Calculated properties

Q: What does r²SCAN give for Se in place of Si at the interface of C54-TiSi2(111) on Si(001) (1.12×10¹⁴ per cm²) (remark: an idealized interface; this method failed its lab check)?
A: The energy relative to the main interface site (in place of Si, in the interior of Si) is 1.94 eV, the energy relative to the main interface site (in place of Si, in the seventh atomic layer of Si) is 1.87 eV, the energy relative to the main interface site (in place of Si, in the third atomic layer of Si) is 0.51 eV, the energy relative to the main interface site (in place of Si, in the first atomic layer of Si) is 0.06 eV, the energy relative to the main interface site (in place of Si, in the second atomic layer of C54-TiSi2) is 0.00 eV and the energy relative to the main interface site (in place of Si, in the interior of C54-TiSi2) is 0.73 eV.